Simulation summary

When P on Si's site next to a vacancy of Si in zinc-blende SiGe (space group F-43m) (an ordered alloy, charge 0, spin 1/2, about C1 symmetry, nucleus: Si with 4 Ge at 2.39 to 2.42 Å, 5.91 Å from the atom with the most spin) is calculated with r2SCAN on HSE06 geometries (remark: the ground state is unsure; the isotropic part lacks core polarization), the ²⁹Si Fermi contact term is -18.9 MHz and the anisotropic HF interaction constant b for ²⁹Si (defined by A∥ = a + 2b) is -4.16 MHz.

When an interstitial scandium atom in Si-I (charge 0, spin 3/2, about Td symmetry, nucleus: Si with 4 Si at 2.32 to 2.35 Å, 4.82 Å from the atom with the most spin, mean of 4 alike) is calculated with r2SCAN on HSE06 geometries (remark: the ground state is unsure; sensitive to the k-mesh; the isotropic part lacks core polarization), the ²⁹Si Fermi contact term is -6.61 MHz and the anisotropic HF interaction constant b for ²⁹Si (defined by A∥ = a + 2b) is 0.21 MHz.

When germanium replacing nitrogen in beta-Si3N4 (charge -2, spin 1/2, on the N site with 3 Si at a mean 1.74 Å, about Cs symmetry, nucleus: Si with 4 N at 1.67 to 1.74 Å, 3.05 Å from the atom with the most spin, mean of 2 alike) is calculated with PBEsol on HSE06 geometries (remark: this charge is never the stable one; the isotropic part lacks core polarization), the ²⁹Si Fermi contact term is -115 MHz and the anisotropic HF interaction constant b for ²⁹Si (defined by A∥ = a + 2b) is -5.71 MHz.

We ran DFT-HSE06 on a defect pair of nitrogen replacing carbon and an interstitial hydrogen atom in 4H-SiC (4H polytype, charge +1, spin 1/2, on the quasi-cubic site of C, about Cs symmetry, nucleus: Si with 4 C at 1.88 to 1.89 Å, 3.99 Å from the atom with the most spin) (remark: this charge is never the stable one; the isotropic part lacks core polarization) and found that its ²⁹Si Fermi contact term is -23.7 MHz and its anisotropic HF interaction constant b for ²⁹Si (defined by A∥ = a + 2b) is -2.66 MHz.

We ran r2SCAN on HSE06 geometries on zirconium replacing silicon in quartz (SiO2) (space group P3221, trigonal) (charge -1, spin 1/2, about C2 symmetry, nucleus: Si with 4 O at 1.58 to 1.63 Å, 3.21 Å from the atom with the most spin, mean of 2 alike) (remark: a lower, rearranged state exists; the isotropic part lacks core polarization) and found that its ²⁹Si Fermi contact term is 2.42 MHz and its anisotropic HF interaction constant b for ²⁹Si (defined by A∥ = a + 2b) is 0.32 MHz.

We ran PBEsol on HSE06 geometries on a defect pair of phosphorus replacing silicon and an interstitial hydrogen atom in sinoite (Si2N2O) (charge -1, spin 1/2, about C1 symmetry, nucleus: Si with 1 O at 1.64 Å and 3 N at 1.70 to 1.72 Å, 2.73 Å from the atom with the most spin) (remark: this charge is never the stable one; the isotropic part lacks core polarization) and found that its ²⁹Si Fermi contact term is -21.7 MHz and its anisotropic HF interaction constant b for ²⁹Si (defined by A∥ = a + 2b) is -1.93 MHz.